Calculated properties

Compound; Space group; System; Method; Result
CdHg2Zn2Se5; Imm2; (100) surface, 6.2 Å film; r²SCAN; E_vac − E_VBM 5.42 eV
hexagonal GdCuCd; #189; (10-10) face, t_film = 19.2 Å; HSE; magnetic moment 2.63 Bohr magnetons per atom